Calculated properties

Y6MgAl5 (space group Cmmm, #65) by r²SCAN => a-axis resistivity at 300 K 33 μΩ-cm, 300 K resistivity in the b direction 26 μΩ-cm, resistivity ρc at T = 300 K 24 μΩ-cm
CeHf3O8 (space group P-1), at 600 K by r²SCAN => lattice contribution to the thermal conductivity 2.1 W/(m K), isotopically pure lattice thermal conductivity 2.1 W/(m K), lattice thermal conductivity at a grain size of 100 nm 1.9 W/(m K), lattice heat diffusivity 0.66 mm²/s, heat capacity at constant volume (Cv) 3.16 MJ/(m³ K), anharmonic phonon linewidth as a percentage of phonon frequency (weighted by heat capacity) 6.2
ordered AuIn0.5Ga0.5Se2 (space group I-4, #82) by r2SCAN+rVV10 (remark: has imaginary modes) => frequency of the most unstable phonon mode -28 cm-1
LaGaTeO6 (space group P-31c, #163), at a temperature of 600 K by r²SCAN => ω at 50% κph accumulation (100 nm grains) 76 cm-1, ω at 90% κph accumulation (100 nm grains) 279 cm-1
TiTaC2 (space group P4/mmm) by r²SCAN => largest phonon frequency in the Brillouin zone 789 cm-1, average phonon frequency ⟨ω⟩ 408 cm-1, Debye temperature ΘD based on the mean phonon frequency ⟨ω⟩ 782 K, maximum phonon gap 145 cm-1, zero-point energy correction 75.9 meV/atom, gravimetric heat capacity at constant volume (298 K) 0.281 kJ/(kg K)
AuOF (space group R-3, #148) by r2SCAN + spin-orbit coupling (remark: The holes are so heavy that they may hop rather than move in bands, which the calculation assumes) => undoped conductivity σ divided by scattering time τ at 900 K 9.4e-05 ×10¹⁸ per Ω m s
CaZn3O4 (space group Cm) by r²SCAN => band center of the strongest IR absorption 344 cm-1, integrated IR intensity (strongest peak) 954 km/mol, IR intensity summed over all modes 4221 km/mol, frequency of the highest polar LO mode 591 cm-1
Ag3SI (space group R3, #146) by r²SCAN (remark: signs depend on the cell's orientation) => r11 1.73 pm/V, r33 -1.42 pm/V, r51 0.84 pm/V, r22 0.80 pm/V, r13 -0.37 pm/V, r41 0.31 pm/V
beta-MoGe2 by r²SCAN => axial thermal expansivity (1/a)(da/dT) at 300 K 8.2 ppm/°C, b-axis CTE at 300 K 8.2 ppm/°C, coefficient of thermal expansion (CTE) in the c direction at 300 K 11.8 ppm/°C
K3VO2(SO4)2 (space group P21, #4), conduction electrons by HSE06 + spin-orbit coupling (remark: The electrons are so heavy that they may hop rather than move in bands, which the calculation assumes) => maximum PF/τ at 300 K 0.45 ×10¹⁰ W/(m K² s), maximum PF/τ at 600 K 0.48 ×10¹⁰ W/(m K² s), maximum PF/τ at 900 K 0.47 ×10¹⁰ W/(m K² s)
Li2Ta4O11 (space group R-3c, #167) by r²SCAN => εs 49.0
CuMoO4 (space group P-1, #2) by r²SCAN => minimum molybdenum–oxygen bond distance d_min 1.73 Å, minimum copper–oxygen bond distance d_min 1.91 Å
InNb3O9 (space group P21, #4), p-type conduction by HSE06 + spin-orbit coupling (remark: The holes are so heavy that they may hop rather than move in bands, which the calculation assumes) => S (300 K, doping 1e+18 cm⁻³) 767 uV/K, S (300 K, doping 1e+19 cm⁻³) 568 uV/K, S (300 K, doping 1e+20 cm⁻³) 370 uV/K, S (300 K, doping 1e+21 cm⁻³) 176 uV/K
YScO3 (space group P63cm, #185) by r²SCAN => clamped-ion dielectric permittivity ε(∞) 3.97, vibrational part of the static dielectric constant 11.1, refractive index n 1.99, linear birefringence 0.055, normal-incidence reflectivity from ε∞ 0.110, electronic polarizability 7.94 Å³ per formula unit
ordered Mg0.4Cd0.2Zn0.4Se (space group Imm2, #44) by r2SCAN+rVV10 => mean Mg on-site force constant 103 N/m, mean Cd on-site force constant 95 N/m, mean Zn on-site force constant 96 N/m, mean Se on-site force constant 125 N/m
ZnMn(CO3)2 (space group R-3, #148) by r2SCAN+U => volume per atom 9.8 Å³/atom
Bi2WO6 (space group Pca21), at 300 K by r²SCAN => median mean free path Λ of thermal energy carriers 3.0 nm, median group velocity of heat-carrying phonons 2.0 km/s, median lifetime of the phonons responsible for heat conduction 3.0 ps
NaSCN (space group Pnma, #62), conduction electrons by HSE06 + spin-orbit coupling => maximum PF/τ at 300 K 19 ×10¹⁰ W/(m K² s), maximum PF/τ at 600 K 44 ×10¹⁰ W/(m K² s), maximum PF/τ at 900 K 59 ×10¹⁰ W/(m K² s)
AgBiCr2O8 (space group I-4, #82), p-type conduction by r2SCAN + spin-orbit coupling (remark: The undoped crystal's own electrons and holes change the coefficient by 10 μV/K or more up to 10¹⁹ per cm³ at 900 K, and the second set's often at heavier doping and lower temperature too. Those values hang on the gap, and on giving electrons and holes the same relaxation time. r2SCAN usually makes a gap too narrow. HSE06 gives these bands a gap of 2.28 eV; The holes are so heavy that they may hop rather than move in bands, which the calculation assumes) => S (900 K, doping 1e+18 cm⁻³) 241 uV/K, S (900 K, doping 1e+19 cm⁻³) 648 uV/K, S (900 K, doping 1e+20 cm⁻³) 460 uV/K, S (900 K, doping 1e+21 cm⁻³) 262 uV/K
Ba8Bi4O17 (space group Cm) by r²SCAN => orientationally averaged clamped-ion permittivity 4.99
RbLi2(BH4)3 (space group P6222, #180), conduction electrons by HSE06 + spin-orbit coupling => S (600 K, doping 1e+18 cm⁻³) -495 uV/K, S (600 K, doping 1e+19 cm⁻³) -299 uV/K, S (600 K, doping 1e+20 cm⁻³) -121 uV/K, S (600 K, doping 1e+21 cm⁻³) -21 uV/K
CsEuAsS3 (space group P21/c, #14), at a temperature of 300 K by r2SCAN+rVV10 => lattice thermal conductivity along the a axis 0.38 W/(m K), lattice thermal conductivity along the b axis 0.42 W/(m K), LTC along the c-axis 0.39 W/(m K)
Cu2SiSe3 (space group Cc) by r²SCAN => phonon free energy at 50 K 32 meV/atom, phonon free energy at 100 K 27 meV/atom, phonon free energy at 200 K 7 meV/atom, phonon free energy at 298 K -24 meV/atom, phonon free energy at 600 K -161 meV/atom, phonon free energy at 1000 K -403 meV/atom
Ag2In2SiS6 (space group Cc) by r²SCAN => Ag root mean square displacement (1D RMSD) at 0 K 0.057 Å, In root mean square displacement (1D RMSD) at 0 K 0.043 Å, Si root mean square displacement (1D RMSD) at 0 K 0.049 Å, S root mean square displacement (1D RMSD) at 0 K 0.055 Å